Computed values

According to r2SCAN+rVV10, the reaction Si3H8 → SiH2(SiH3)* + SiH3* (opening one of the surface's Si-Si bonds) on Si(110) at 1 ML H coverage (one H on every top-layer Si) (surface cell area 1.25 nm²) has a Si-Si distance at the transition state (a bond that the reaction forms, shorter of two) of 2.49 Å, a Si-Si distance at the transition state (a bond that the reaction forms, longer of two) of 2.74 Å, a Si-Si distance at the transition state (a bond that the reaction breaks, shorter of two) of 2.41 Å, a Si-Si distance at the transition state (a bond that the reaction breaks, longer of two) of 2.93 Å and a lower bound on the magnitude of the imaginary vibrational frequency at the transition state of 350 cm⁻¹.